Calculations on low-density a-InGaZnO<sub>4</sub> (5.24 g/cm³) with interstitial H (168-atom sample no. 5) with r²SCAN + transition-state theory (remark: a learned potential made the glass; not checked against measurements) yield a proton diffusivity relative to that of the deuteron at 100 °C of 2.8, a proton diffusivity relative to that of the deuteron at 200 °C of 2.3, a proton diffusivity relative to that of the deuteron at 300 °C of 2.0 and a proton diffusivity relative to that of the deuteron at 400 °C of 1.8.